Computed values

CdNa₂Te₂ [P3m1, #156]
functional: hybrid DFT (HSE06)
calculated lowest direct band-gap energy E_dir: 1.360 eV

Ag₃Al [Pm-3m, #221], same cell size and shape as Ag₃In
functional: DFT (PBEsol)
ρ(300 K): 9.0 uOhm cm
experiment: unstrained Ag3Al (P4332): resistivity 36.4 μΩ cm (298 K, printed as conductivity)